Calculated properties

We ran r2SCAN+rVV10 on In6/H-Si(111), with one H on every top Si atom (putative global minimum, unreacted with the surface) (remark: this method missed its lab check; a larger cell may hold a lower, longer shape) and found that its E$_b$/n relative to isolated adatoms (positive = attractive) is 0.97 eV and its binding energy per atom relative to free atoms (positive = bound) is 1.73 eV.
We ran r2SCAN+rVV10 on a cluster of 6 Ni atoms on TiN(111) where the next N layer is replaced in full by NH (putative global minimum, unreacted with the surface) (remark: this method missed its lab check; a larger cell may hold a lower, longer shape; rests on an intact structure that is metastable against reacting with the surface; an idealized termination) and found that its E$_b$/n relative to isolated adatoms (positive = attractive) is 0.06 eV, its E$_{detach}$ (one atom to an isolated adatom) is 0.17 eV, its E/atom above the bulk metal is 1.83 eV, its binding energy per atom relative to free atoms (positive = bound) is 3.02 eV, its energy required to break up into separate 4- and 2-atom clusters on the surface is 0.22 eV and its energy required to break up into separate 3- and 3-atom clusters on the surface is -2.25 eV.
We ran DFT (PBEsol) on Ir_2 cluster on 1L-MoS$_2$ (putative global minimum, unreacted with the surface) (remark: the same calculation in r2SCAN+rVV10 missed its lab check; rests on an intact structure that is metastable against reacting with the surface) and found that its E$_b$/n relative to isolated adatoms (positive = attractive) is 0.68 eV, its E$_{detach}$ (one atom to an isolated adatom) is 1.36 eV, its E/atom above the bulk metal is 3.61 eV and its binding energy per atom relative to free atoms (positive = bound) is 4.76 eV.
We ran HSE06+D3(BJ)//r2SCAN+rVV10 on indium cluster containing 2 atoms on alpha-cristobalite SiO$_2$(101), single silanol density 4.9 per nm² (putative global minimum, unreacted with the surface) (remark: the same calculation in r2SCAN+rVV10 missed its lab check) and found that its E$_b$/n relative to isolated adatoms (positive = attractive) is 0.38 eV, its E$_{detach}$ (one atom to an isolated adatom) is 0.76 eV and its binding energy per atom relative to free atoms (positive = bound) is 1.14 eV.
We ran RPBE on a 6-atom Ta cluster on Cu(111) (lowest form found, unreacted with the surface) (remark: the same calculation in r2SCAN+rVV10 missed its lab check; a larger cell may hold a lower, longer shape) and found that its E$_b$/n relative to isolated adatoms (positive = attractive) is 2.38 eV, its E$_{detach}$ (one atom to an isolated adatom) is 2.74 eV, its E/atom above the bulk metal is 1.76 eV, its binding energy per atom relative to free atoms (positive = bound) is 5.71 eV and its energy required to break up into separate 4- and 2-atom clusters on the surface is 3.36 eV.
We ran DFT (PBEsol) on a 3-atom Ir cluster on the bare AlN(10-10) surface (putative global minimum, unreacted with the surface) (remark: the same calculation in r2SCAN+rVV10 missed its lab check) and found that its E$_b$/n relative to isolated adatoms (positive = attractive) is 1.47 eV, its E$_{detach}$ (one atom to an isolated adatom) is 2.42 eV, its E/atom above the bulk metal is 2.39 eV and its binding energy per atom relative to free atoms (positive = bound) is 5.99 eV.
When a 2-atom Cu cluster on 4H-SiC(0001), with one H on each top Si atom (lowest form found, unreacted with the surface) is calculated with DFT (PBEsol) (remark: the same calculation in r2SCAN+rVV10 missed its lab check; rests on an intact structure that is metastable against reacting with the surface), the E$_b$/n relative to isolated adatoms (positive = attractive) is 0.75 eV, the E$_{detach}$ (one atom to an isolated adatom) is 1.50 eV, the E/atom above the bulk metal is 2.31 eV and the binding energy per atom relative to free atoms (positive = bound) is 1.77 eV.
When a 3-atom Cu cluster on Ru(0001), with a full layer of H in fcc hollows (putative global minimum, unreacted with the surface) is calculated with RPBE (remark: the same calculation in r2SCAN+rVV10 missed its lab check), the E$_b$/n relative to isolated adatoms (positive = attractive) is 0.37 eV, the E/atom above the bulk metal is 0.78 eV and the binding energy per atom relative to free atoms (positive = bound) is 2.26 eV.